{"formula": "gaseous Y(OH)(OEt)2⁺", "case": "doublet, cation of: diethoxo(hydroxo)yttrium", "xc": "ωB97X-D3(BJ)", "shortest Y-O distance (center to ligand) [Å]": 1.960, "longest Y-O distance (center to ligand) [Å]": 2.330, "smallest O-Y-O angle [degrees]": 104, "largest O-Y-O angle [degrees]": 119}